First-principles data

cubic TiPdZn₂ (F4̄3m), (110) facet, slab thickness = 4.3 Å / r²SCAN+SOC (remark: doubtful) / mean density of states in a window of roughly ±0.2 eV centred on E_F 0.844 states/eV per atom
monoclinic Nb₂Ni₇ (C2/m) / optB88-vdW (remark: doubtful: it includes the strain energy of another functional's geometry) / formation energy per atom -0.27 eV atom⁻¹
tetragonal Zr₂PdGe₂ (P4/mbm), (100) facet, slab thickness = 6.6 Å / r²SCAN+D3(BJ)-ATM / E_surf 2.01 J/m²
FeCo6Pd (P3m1), (11-20) surface, 6.3 Å film / HSE06 (remark: doubtful: the run may have ended in a false, metastable or unconverged electronic or spin state) / E_vac − E_F 4.18 eV
orthorhombic Sc₃Ge₄ (Cmcm), neutral scandium monovacancy (V_Sc) (7-fold site), simulation box of 42 atoms / HSE06 / mean density of states in a window of roughly ±0.4 eV centred on E_F 0.330 states/eV per atom
orthorhombic Sr₃Pd₂As₃ (Cmcm) / HSE06 / calculated E_gap 0.00 eV
monoclinic Ta₂VO₆ (C2/m), (010) facet, slab thickness = 7.4 Å / r2SCAN (remark: doubtful: two programs disagree under PBEsol) / net magnetic moment μ 0.33 μ_B/atom
tetragonal Pd₅InGe (P4/mmm), neutral palladium antisite on the indium site (Pd_In), 28-atom host supercell, chemical potentials taken from the elemental phases / optB88-vdW (remark: doubtful: it includes the strain energy of another functional's geometry) / defect formation energy 1.65 eV
Mo3Ru (Pm-3n), Ag substituting for Ru, 1 in 8 / r2SCAN / mean density of states in a window of roughly ±0.4 eV centred on E_F 1.017 states/eV per atom
orthorhombic Pb₅SnSe₆ (Amm2), two-dimensional (2D) nanosheet, 2-layer-thick film / rev-vdW-DF2 (remark: doubtful) / conduction band minimum below the vacuum level 3.48 eV
rhombohedral ZrTi₆Si₄ (R3̄m) / PET-OMAD-S (machine-learned potential) / bulk elastic modulus 132 GPa
GaAl7Sb4As4 (Pmm2) / SevenNet-l3i5 (machine-learned potential) / excess enthalpy over a mechanical mixture of Pmm2 GaAl₇As₈ and Pmm2 GaAl₇Sb₈ 36.53 meV atom⁻¹
rhombohedral ordered PbSe₀.₂₅Te₀.₇₅ (R3̄m) / r2SCAN / length of lattice vector a 4.558 Å / unit cell dimension c 89.24 Å
MoNi8 (I4/mmm) / PBEsol / single-crystal elastic constant C33 324.4 GPa / single-crystal elastic constant C44 144.6 GPa / Poisson's ratio (Voigt–Reuss–Hill average) 0.317 / polycrystalline longitudinal elastic wave velocity v_l 6.266 km/s / polycrystalline transverse sound velocity 3.244 km/s / Debye characteristic temperature from elastic data 488.8 K
Zr3CoNi2Al3, (10-10) film, about 12 Å thick (on the ordered crystal's own axes), with Pt for the outermost Ni / HSE06 / E_vac − E_F 3.87 eV
triclinic Na₂SVO₄F₃ (P1̄) / HSE06 (remark: doubtful) / calculated widest DOS gap near the Fermi level E_F 3.321 eV
monoclinic ordered In₀.₅Ga₀.₅P₀.₅As₀.₅ (Pm), neutral gallium monovacancy (V_Ga) (site 2 of 3), 24-atom host supercell, chemical potentials taken from the elemental phases / r2SCAN (remark: doubtful) / defect formation energy 3.53 eV
orthorhombic ordered GaP₀.₆As₀.₄ (Imm2), (010) facet, slab thickness = 9.8 Å / HSE06 / average distance from each atom to its closest neighbor 2.371 Å / distance between the top and bottom atomic planes of the slab 8.285 Å / separation of the closest pair of atoms 2.330 Å
orthorhombic Co₆Al₅Ge (Cmmm), (010) facet, slab thickness = 6.0 Å / PBEsol / E_vac − E_F 4.94 eV
rhombohedral La₆Al₇ (R3̄m) / r²SCAN+rVV10 / volume per atom 24.9 Å^3/atom
tetragonal ScAu₄ (I4/m), (001) facet, slab thickness = 6.0 Å / r²SCAN+SOC / calculated E_gap 0.00 eV
cubic PtAg₃ (Pm3̄m), zinc dopant on a platinum site (Zn_Pt), 1 out of 8 / vdW-DF2 / mean density of states in a window of roughly ±0.4 eV centred on E_F 0.265 states/eV per atom
H2PbAlO2F3 (P-1), (010) surface, 11.6 Å film / r2SCAN / E_surf 0.56 J/m²
Ge5Si7C4 (P1) / BEEF-vdW / mean density of states in a window of roughly ±0.4 eV centred on E_F 0.117 states/eV per atom
rhombohedral Zr₂B (R3m), neutral zirconium monovacancy (V_Zr) (site 2 of 4), 24-atom supercell, Zr-rich conditions / HSE06 (remark: doubtful: it includes the strain energy of another functional's geometry) / defect formation energy 4.54 eV
triclinic Co₂Pt₃NiCuAu (P1̄) / r2SCAN (remark: doubtful: it includes the strain energy of another functional's geometry) / formation energy per atom -0.04 eV atom⁻¹
orthorhombic AuAg₃ (Pnma) / r²SCAN+SOC / mean density of states in a window of roughly ±0.4 eV centred on E_F 0.243 states/eV per atom
CsClF (I4/mmm), (110) surface, 9.0 Å film / r²SCAN+SOC / E_vac − E_VBM 6.34 eV
trigonal Ta₂Sn₃Se₁₀ (P3̄m1), neutral tantalum antisite on the tin site (Ta_Sn) (site 2 of 2), 45-atom host supercell, chemical potentials taken from the elemental phases / r²SCAN+D3(BJ)-ATM / defect formation energy -1.20 eV
Hf2InN (R-3m), O substituting for N, 1 in 7 / r2SCAN / length of lattice vector a 3.224 Å / unit cell dimension c 22.35 Å / ⟨d_NN⟩ (dopant site, 6-fold coordination) 2.285 Å / lattice volume change on a per-atom basis 0.057 %
trigonal SrMg₂H₆ (P3̄1m) / PET-OMat-S+D3(BJ) (machine-learned potential) (remark: without LO-TO splitting) / top zone-centre optical mode 1345 cm-1
tetragonal La₂NiAl₄Ge₂ (I4/mmm), (100) facet, slab thickness = 6.3 Å / PBEsol / E_surf 1.21 J/m²